GdCo9Si2 (space group I41/amd) was studied in r2SCAN, where its average Bader charge of Gd equals 1.60 e, its average Bader charge of Co equals -0.21 e and its average Bader charge of Si equals 0.15 e. Tl2HfI6 (space group R-3, rhombohedral) was studied in r²SCAN+rVV10, where its average Bader charge of Tl equals 0.64 e, its average Bader charge of Hf equals 2.08 e and its average Bader charge of I equals -0.56 e. Ba4OF6 (space group P42/nmc, tetragonal) was studied in r2SCAN, where its average Bader charge of Ba equals 1.66 e, its average Bader charge of O equals -1.47 e and its average Bader charge of F equals -0.86 e. Within r²SCAN+rVV10, MgMn2Te4 (space group Fd-3m, cubic) is found to have an average Bader charge of Mg of 1.58 e, an average Bader charge of Mn of 0.99 e and an average Bader charge of Te of -0.89 e. Within r²SCAN+U, Cu2Fe3Ti(PO4)6 (space group P1, triclinic) is found to have an average Bader charge of Cu of 1.38 e, an average Bader charge of Fe of 2.07 e, an average Bader charge of Ti of 2.49 e, an average Bader charge of P of 3.90 e and an average Bader charge of O of -1.45 e. La2Rh4CuP3 (space group P-4m2, tetragonal) was studied in r2SCAN, where its average Bader charge of La equals 1.60 e, its average Bader charge of Rh equals -0.44 e, its average Bader charge of Cu equals 0.05 e and its average Bader charge of P equals -0.50 e. Within r²SCAN+rVV10, Ni2SbTe (space group P-3m1, trigonal) is found to have an average Bader charge of Ni of -0.13 e, an average Bader charge of Sb of 0.34 e and an average Bader charge of Te of -0.07 e. Sm2Re3Si5 (space group P4/mnc) was studied in r2SCAN, where its average Bader charge of Sm equals 1.52 e, its average Bader charge of Re equals -0.78 e and its average Bader charge of Si equals -0.14 e. La8RuSn2 (space group C2/m, monoclinic) was studied in r2SCAN, where its average Bader charge of La equals 0.74 e, its average Bader charge of Ru equals -2.16 e and its average Bader charge of Sn equals -1.89 e. MgTiPtZn (space group F-43m, cubic) was studied in r2SCAN, where its average Bader charge of Mg equals 1.55 e, its average Bader charge of Ti equals 1.25 e, its average Bader charge of Pt equals -2.53 e and its average Bader charge of Zn equals -0.27 e. Within r2SCAN, Yb2Zn3Ge3 (space group C2/m, monoclinic) is found to have an average Bader charge of Yb of 1.40 e, an average Bader charge of Zn of 0.11 e and an average Bader charge of Ge of -1.05 e. Within r²SCAN+rVV10, Ba2InBiP (space group P21/m, monoclinic) is found to have an average Bader charge of Ba of 1.30 e, an average Bader charge of In of -0.03 e, an average Bader charge of Bi of -1.02 e and an average Bader charge of P of -1.55 e.